First-principles data

According to r²SCAN, CsRbH4N2 (Pm) (-1.5% biaxial strain in the (001) plane) has a unit-cell parameter a of 4.925 Å, a b of 4.037 Å, a lattice parameter c of 6.623 Å, a density ρ of 3.191 g/cm3, a mean nearest-neighbor separation of 1.508 Å and a minimum first-shell distance around H of 1.024 Å. At the PBEsol+SOC level, BaMnSn (P4/nmm) shows a largest local magnetic moment (spin contribution) of 3.872 Bohr magnetons and a maximum absolute local orbital moment of 0.023 Bohr magnetons. At the HSE level, Ba3In2Zn (P4/mmm) shows a calculated bandgap energy of 0.00 eV. At the r²SCAN level, Co₂PdNi₂ (C2/m) shows a longitudinal sound velocity vl (polycrystalline) of 5.617 km/s, a polycrystalline shear wave velocity of 2.893 km/s and a θD from elastic constants of 425.6 K. According to DFT-LDA, LiHfNO (P-6m2) has a cell volume per atom of 11.5 Å^3/atom. At the HSE level, MgGa2HfO6 (R3) shows a calculated lowest direct band-gap energy E_dir of 5.479 eV. At the SevenNet-0 (machine-learned potential) level, Pd₂InGa (Fm3̄m) (remark: without LO-TO splitting) shows a highest-frequency Γ mode without LO–TO splitting of 136 1/cm. At the r2SCAN+SOC level, TaWSi2C4 (P3m1) shows a DOS near EF (about ±0.2 eV) of 0.299 states/eV per atom.